Q: What does a hydrogen-like model (on r2SCAN+rVV10's band mass) give for interstitial Cu in Ag3Hg2In3Te8 in P-4 (remark: a hydrogen-like estimate)?
A: The defect's donor level, below the conduction-band bottom is 0.01 eV and the defect's deepest level, from the nearer band edge is 0.01 eV.

Q: What does a hydrogen-like model (on r2SCAN's band mass) give for interstitial Br in Cu2HgSnSe3S in Cm (remark: a hydrogen-like estimate)?
A: The defect's donor level, below the conduction-band bottom is 0.01 eV and the defect's deepest level, from the nearer band edge is 0.01 eV.

Q: What does r2SCAN, against HSE06's band edges give for interstitial Se in alpha-Y2Si2O7 in P-1?
A: The defect's donor level, below the conduction-band bottom is 3.71 eV, the defect's acceptor level, above the valence-band top is 3.99 eV and the defect's deepest level, from the nearer band edge is 2.83 eV.

Task: estimate the r2SCAN, against HSE06's band edges result for Ca on Y's site in scheelite-type YVO4 in I41/a.
Answer: defect's donor level, below the conduction-band bottom 3.62 eV, defect's acceptor level, above the valence-band top 0.78 eV and defect's deepest level, from the nearer band edge 0.78 eV

Task: estimate the r2SCAN, against HSE06's band edges result for an interstitial P atom in Zn3BeS4 in R3m.
Answer: defect's donor level, below the conduction-band bottom 2.41 eV, defect's acceptor level, above the valence-band top 1.99 eV and defect's deepest level, from the nearer band edge 1.84 eV

Task: estimate the r2SCAN, against HSE06's band edges result for interstitial O in Zn2GaO2N in Cmc21.
Answer: defect's donor level, below the conduction-band bottom 0.80 eV, defect's acceptor level, above the valence-band top 2.54 eV and defect's deepest level, from the nearer band edge 0.80 eV

Q: What does r2SCAN, against HSE06's band edges give for an interstitial Cu atom in SrMg2O3 in Immm?
A: The defect's donor level, below the conduction-band bottom is 1.00 eV and the defect's deepest level, from the nearer band edge is 1.00 eV.

Task: estimate the r2SCAN, against HSE06's band edges result for interstitial Se in Sr3MoO6 in R-3.
Answer: defect's donor level, below the conduction-band bottom 1.31 eV and defect's deepest level, from the nearer band edge 1.56 eV

Q: What does r2SCAN, against HSE06's band edges give for Fe at the Bi position in Bi12SnO20 in I23?
A: The defect's donor level, below the conduction-band bottom is 2.65 eV, the defect's acceptor level, above the valence-band top is 2.62 eV and the defect's deepest level, from the nearer band edge is 0.89 eV.

Task: estimate the a hydrogen-like model (on r2SCAN's band mass) result for an interstitial Cu atom in ordered Sn0.75Ge0.25O2 in Immm (remark: a hydrogen-like estimate).
Answer: defect's donor level, below the conduction-band bottom 0.02 eV

Task: estimate the r2SCAN, against HSE06's band edges result for Y at the Ti position in BaTi5O11 in P21/c.
Answer: defect's donor level, below the conduction-band bottom 3.07 eV, defect's acceptor level, above the valence-band top 1.21 eV and defect's deepest level, from the nearer band edge 1.21 eV

Task: estimate the r2SCAN, against HSE06's band edges result for an interstitial Se atom in Sr2Zr7O16 in R-3.
Answer: defect's donor level, below the conduction-band bottom 3.23 eV, defect's acceptor level, above the valence-band top 3.09 eV and defect's deepest level, from the nearer band edge 2.57 eV

Q: What does r2SCAN+rVV10, against HSE06's band edges give for B at the Ge position in Ag2MgGeSe4 in I-4?
A: The defect's donor level, below the conduction-band bottom is 1.50 eV, the defect's acceptor level, above the valence-band top is 0.12 eV and the defect's deepest level, from the nearer band edge is 0.12 eV.

Q: What does r2SCAN, against HSE06's band edges give for Ag on Ga's site in CaGa2O4 in P21/c?
A: The defect's donor level, below the conduction-band bottom is 3.79 eV, the defect's acceptor level, above the valence-band top is 2.54 eV and the defect's deepest level, from the nearer band edge is 2.34 eV.

Q: What does r2SCAN, against HSE06's band edges give for interstitial H in marcasite FeS2 in Pnnm?
A: The defect's donor level, below the conduction-band bottom is 0.84 eV, the defect's deepest level, from the nearer band edge is 0.84 eV, the defect's acceptor level, above the valence-band top is 1.39 eV and the formation energy of interstitial H⁺ at the valence-band top is 1.23 eV.

Task: estimate the r2SCAN+rVV10, against HSE06's band edges result for an interstitial Cu atom in Ga2Se5 in C2/m.
Answer: defect's donor level, below the conduction-band bottom 0.64 eV, defect's acceptor level, above the valence-band top 1.22 eV and defect's deepest level, from the nearer band edge 0.64 eV

Task: estimate the r2SCAN+rVV10, against HSE06's band edges result for an interstitial P atom in Bi2S3 in Pnma.
Answer: defect's donor level, below the conduction-band bottom 0.47 eV and defect's acceptor level, above the valence-band top 1.51 eV

Task: estimate the r2SCAN, against HSE06's band edges result for Co at the Bi position in LaBiO3 in R3c.
Answer: defect's donor level, below the conduction-band bottom 3.40 eV, defect's acceptor level, above the valence-band top 1.96 eV and defect's deepest level, from the nearer band edge 1.96 eV

Q: What does r2SCAN, against HSE06's band edges give for vanadium at the In position in ordered In0.5Al0.5P in P-4m2?
A: The defect's donor level, below the conduction-band bottom is 1.96 eV, the defect's acceptor level, above the valence-band top is 1.79 eV, the defect's deepest level, from the nearer band edge is 0.48 eV, the peak of the defect's emission is 1.66 eV and the defect's classical barrier to capture is 5.19 eV.

Q: What does a hydrogen-like model (on r2SCAN's band mass) give for interstitial H in Sr9Sn3O2 in P-3m1 (remark: a hydrogen-like estimate)?
A: The defect's donor level, below the conduction-band bottom is 0.00 eV and the defect's deepest level, from the nearer band edge is 0.00 eV.

Task: estimate the a hydrogen-like model (on r2SCAN's band mass) result for interstitial Ag in Ga4GeSb2Se in I-42m (remark: a hydrogen-like estimate).
Answer: defect's donor level, below the conduction-band bottom 0.00 eV and defect's deepest level, from the nearer band edge 0.00 eV

Task: estimate the r2SCAN, against HSE06's band edges result for Sb at the Hf position in Sc4Hf3O12 in P-1.
Answer: defect's donor level, below the conduction-band bottom 2.53 eV, defect's acceptor level, above the valence-band top 3.49 eV and defect's deepest level, from the nearer band edge 2.53 eV

Q: What does r2SCAN, against HSE06's band edges give for Ta at the Pt position in pyrite-type PtN2?
A: The defect's donor level, below the conduction-band bottom is 1.15 eV, the defect's acceptor level, above the valence-band top is 1.79 eV and the defect's deepest level, from the nearer band edge is 1.15 eV.

Task: estimate the r2SCAN, against HSE06's band edges result for a Pd-on-Te antisite defect in SrPdTeO6 in P312.
Answer: defect's donor level, below the conduction-band bottom 2.58 eV, defect's acceptor level, above the valence-band top 1.68 eV and defect's deepest level, from the nearer band edge 1.68 eV